First-principles data

| Formula | System | Functional | Mean Born effective charge on Nd atoms [e] | Mean Born effective charge on Zr atoms [e] | Mean Born effective charge on O atoms [e] |
|---|---|---|---|---|---|
| polar Pca2₁ phase of ZrO2 with 6.25 cat.% Nd and compensating vacancies on 1.56% of O sites | (111) film at +2% biaxial strain, one quasi-random Zr30Nd2O63 cell | r2SCAN+rVV10 | 4.16 | 5.35 | -2.68 |